rhombohedral SrCdO2 (R-3m) / r²SCAN / electron effective mass m*: 0.29 m₀